Simulation summary

| compound | case | theory | remark | result |
|---|---|---|---|---|
| amorphous SiO2 (densified) | reaction Si-O + H2 → Si-H + H-O of one molecule with one Si-O bond, attack on the Si of an SiO4 unit at one 1.65 Å bond chosen for a low saddle point, leaving O shared by 2 Si with a bridging angle of 123° | transition-state theory on r2SCAN+rVV10 | not checked against measurements; the glass is a bond-switching model; no tunnelling or back reaction | log10 of the prefactor in s⁻¹ (including the zero-point term, 900 °C) 11.0 |
| amorphous In-Ga-Zn-O (In:Ga:Zn = 1:1:2) | O atom (bonded to 2 In and 2 Zn; to 2 In and 1 Zn without the defect; 3.08 Å from the defect) at an O vacancy (charge 0; the missing O was bonded to 1 In, 1 Ga and 2 Zn; nearest metals Ga at 1.6 Å, In at 1.6 Å, Zn at 2.7 Å, Zn at 2.9 Å and Ga at 3.1 Å) | DFT (r2SCAN) | not checked against measurements; a learned potential made the glass; with the core hole its sign may differ | initial-state O 1s binding-energy shift (relative to its element's mean in the defect-free film) -0.52 eV; initial-state O 1s binding-energy shift (relative to the same atom without the defect) 0.41 eV |
| amorphous In-Ga-Zn-O (In:Ga:Zn = 1:3:2) | O atom (neighbours Zn at 1.93 Å (which has 4 O), Zn at 1.96 Å (4 O), Ga at 2.00 Å (5 O), Ga at 2.08 Å (5 O); 2.51 Å from the defect) at interstitial H (charge -1; as H on metal; nearest metals Ga at 1.6 Å, Zn at 2.3 Å, Zn at 2.4 Å, Ga at 2.7 Å and Zn at 3.1 Å) | LAK on r2SCAN geometries | such values missed their lab check; a learned potential made the glass; usually not the lowest form at this charge | quadrupole coupling C_Q of ¹⁷O 2.21 MHz; field-gradient asymmetry η 0.81 |
| aqueous cleavage of the Si-As bond of SiH2(OH)-AsH2 (a cluster model of arsenic-doped silicon) by HF2⁻ with NH4⁺ | associative reaction path, 1 M etchant as a preformed complex, 3 added explicit waters | r2SCAN-D4/SMD//B3LYP-D4 | this method missed its lab check; in ωB97M-V/SMD it lies below a neighboring minimum, so is no barrier from that side | Gibbs energy of the second transition state relative to the separated reactants (Si-As breaks and H transfer, 25 °C) 30.7 kJ/mol |